monoclinic ZrO2 (P21/c), Nb on Zr's site next to interstitial F, charge +1, spin 1/2, about C1 symmetry, nucleus: Zr with 7 O at 2.07 to 2.26 Å, 2.2 Å from the atom with the most spin by PBEsol on HSE06 geometries (remark: a lower, rearranged state exists; the isotropic part is numerically unsure by about 3 MHz; the isotropic part lacks core polarization) → isotropic ⁹¹Zr hyperfine coupling a 8.10 MHz